Simulation summary

GGA-PBEsol run on In1 Rh8 in No. 139 finished: bulk modulus B = 256 GPa
MACE-MPA-0 (machine-learned potential) run on Co3 Cu7 Pt2 in No. 10 finished: bulk modulus B = 161 GPa
PET-MAD-S 1.6 (machine-learned potential) run on C1 N3 V1 W3 in No. 156 finished: bulk modulus B = 314 GPa
GGA-PBEsol run on YZnSbO in P4/nmm finished: bulk modulus B = 74 GPa
GGA-PBEsol run on Ag2 In2 S1 Se3 in No. 5 finished: bulk modulus B = 53 GPa
MACE-MPA-0 (machine-learned potential) run on Bi2 Ca1 O6 Sr1 in No. 146 (remark: doubtful: this method may have relaxed the cell to another structure than the given one) finished: bulk modulus B = 100 GPa
rev-vdW-DF2 run on GaAlSe3 in Cmc21 finished: bulk modulus B = 35 GPa
PBE0 run on ZnCoTe2O6 in P21/c finished: bulk modulus B = 87 GPa
GGA-PBEsol run on OsRh4 in C2/m finished: bulk modulus B = 319 GPa
Stillinger-Weber (force field) run on Cd2 Hg1 S1 Se2 in No. 1 finished: bulk modulus B = 56 GPa
PET-OMAD-S (machine-learned potential) run on Pd5 Si1 Zn2 in No. 55 finished: bulk modulus B = 168 GPa
PET-OMat-S (machine-learned potential) run on Au3 Ni8 Pt8 Sc4 Zn1 in No. 42 finished: bulk modulus B = 166 GPa
GGA-PBEsol run on Ag1 S2 Y1 in No. 156 finished: bulk modulus B = 73 GPa
MACE-MPA-0 (machine-learned potential) run on Al1 Co4 W1 in No. 164 finished: bulk modulus B = 199 GPa
HISS run on calcium disulfide (CaS2) in No. 71 finished: bulk modulus B = 50 GPa
rVV10 run on Ta2Cr2O11 in R-3m finished: bulk modulus B = 46 GPa
MACE-MPA-0 (machine-learned potential) run on O6 Ti3 Y1 in No. 146 finished: bulk modulus B = 184 GPa
GGA-PBEsol run on K1 Rh1 S2 in No. 12 finished: bulk modulus B = 72 GPa
PET-MAD-S 1.6 (machine-learned potential) run on Cs1 Fr1 H2 O2 in No. 8 finished: bulk modulus B = 22 GPa
GGA-PBEsol run on Al1 Mo2 N4 W1 in No. 156 finished: bulk modulus B = 264 GPa
SOGGA11 run on cobalt digermanide (CoGe2) in No. 225 finished: bulk modulus B = 121 GPa
GGA-PBEsol run on Ag2HgSnS3Te in Cm finished: bulk modulus B = 51 GPa
SG4 run on Pb1 Se4 Sn3 in No. 65 finished: bulk modulus B = 56 GPa
PET-MAD-S 1.6 (machine-learned potential) run on B4 Ta3 V1 in No. 8 finished: bulk modulus B = 251 GPa